Calculations on CrNi$_6$Ge [P4/mmm] with DFT (PBEsol) yield an atomic volume of 10.8 Å³/atom. Calculations on Be$_2$Zn$_3$S$_4$Te [R3m] with r2SCAN meta-GGA yield an atomic volume of 19.1 Å³/atom. With DFT-LDA, we obtain for Li3AgH4Se4 [P2] a hole effective mass (harmonic mean over directions) of 0.659 m₀. With HSE06 hybrid DFT, we obtain for AgFeSnSe$_4$ [Imma] a largest single-site spin moment (m$_{max}$) of 1.522 Bohr magnetons. With PET-MAD-S 1.6 (machine-learned potential), we obtain for Y4Ag3Hg [P4/mmm] an incompressibility of 65 GPa. With rigid-ion Morse (force field), we obtain for SrSiO3 [Pm-3m] (-1.5% biaxial strain in the (001) plane) a strain energy E$_s$ of 2.423 meV per atom and a mean in-plane normal stress in the tension-positive convention of -2.538 GPa. With DFT (PBEsol), we obtain for NbNi$_2$Zn$_3$ [P4/mmm] (remark: without LO-TO splitting) a highest Γ-point phonon frequency of 256 1/cm. Calculations on C$_6$H$_2$Br$_2$N$_2$O [P2$_1$2$_1$2$_1$] (pressure: 3 GPa) with BLYP+D3(BJ) yield a m$_e$* of 3.53 m₀.